Simulation summary

Mo(321) with adsorbed HCOO / rev-vdW-DF2 / shortest bond from adsorbate O to surface Mo: 2.09 Å / O-C bond length within the adsorbate: 1.27 Å / C-H bond length within the adsorbate: 1.10 Å
RuO4 adsorbed on bare β-Mo2N(001), coverage 0.69 per nm², intact / r²SCAN+rVV10 (remark: partly dissociated, with a bond stretched by over 18%; the surface is metastable, as it has a lower form) / shortest bond from adsorbate O to surface Mo: 1.81 Å / largest change in Ru-O bond length on adsorption: 0.317 Å